DFT results

- InSbSnS (R3m): PET-OMat-S (machine-learned potential) formation energy -0.2 eV per atom
- BiSnAu (P3m1, No. 156): hybrid DFT (HSE06) formation energy 0.0 eV per atom
- FeSr2O2F2 (I4/mmm, No. 139), -3.6% uniaxial strain along [110]: hybrid DFT (HSE06) (remark: without LO-TO splitting) highest zone-center phonon frequency 548 cm⁻¹
- ordered Ga0.8In0.2N (Immm, No. 71): DFT-PBEsol mean electron effective mass 0.26 electron masses
- ScAlN2 (P3m1): OFR2 volume 12 Å³ per atom
- Mo3WO12 (Cm), -2.4% biaxial strain in the (001) plane: HISS calculated band gap 2.4 eV
- KBrF2 (P63/mmc, No. 194): r2SCAN+D3(BJ) static dielectric constant 5
- Ga2ScN3 (Imm2, No. 44): DFT (r2SCAN) (remark: without LO-TO splitting) highest zone-center phonon frequency 648 cm⁻¹
- SnHf2Te3H6 (Cm, No. 8): vdW-DF-C09 calculated band gap 0.0 eV
- Zr3Al (Pmm2, No. 25): hybrid DFT (HSE06) calculated band gap 0.0 eV [experiment: Zr3Al (Pm-3m): band gap = 0 eV (a metal, no gap)]
- TbSBr (Pmmn): HISS (remark: not the ground state) largest spin moment on one atom 5.988 μB
- ZnCsSbBr4Cl2 (C2, No. 5): PET-OMat-S (machine-learned potential) shear modulus (Hill average) 4.02 GPa, Young's modulus (Hill average) 10.87 GPa, highest zone-centre vibration of the computed cell 213.9 cm⁻¹, energy of mixing from CsZnSbCl6 and CsZnSbBr6 in the P312 structure -0.002 meV/atom, Poisson's ratio (Hill average) 0.353, longitudinal speed of sound in a polycrystal 2.271 km/s
- L12 TaRh3 (Pm-3m), -1.2% uniaxial strain along [001]: TM calculated band gap 0.0 eV
- Cu3Mg2P (R-3m, No. 166): r2SCAN+D3(BJ)-ATM density of states within about 0.2 eV of the Fermi level 0.240 states/eV per atom
- WScO4 (Cmmm, No. 65): DFT (r2SCAN) volume 12 Å³ per atom
- Sc3WRu4 (P4/mmm): LAK formation energy -0.5 eV per atom